First-principles data

WMoPt2 (space group P4/mmm), neutral Mo vacancy, 32-atom cell by SOGGA (remark: doubtful: the average over energy may be far from the value at the Fermi level itself, and can even change the other way) => density of states within about 0.4 eV of the Fermi level 0.764 states/eV per atom
Nb5Mn4Ru (110) surface (space group P4/mmm), d_slab = 6.5 Å by PBEsol => surface energy 2.78 J/m2
MgPb3S2Se2 (10-10) surface (space group R-3m), d_slab = 3.6 Å by r2SCAN+rVV10 => ionization energy 4.64 eV
SrHgPb (space group Cmc21), La-on-Sr substitution (La_Sr), 1/8 substitution by PBEsol => substitution energy 0.06 eV
Mn2Ge (space group P63/mmc), (10-10) surface, 7.1 Å film by PBEsol => surface energy 2.02 J/m2
chalcopyrite zinc germanium arsenide, Fe-on-Ge substitution (Fe_Ge), 1/8 substitution by TM => net spin moment of the cell 4 μB, largest spin moment on one atom 3.149 μB
Ca2AuAsO6 (space group C2/m) by AM05 (remark: doubtful: it includes the strain energy of another functional's geometry) => energy of formation -1.69 eV/atom
La3Ag3In (space group P-1) by r2SCAN => energy of formation -0.32 eV/atom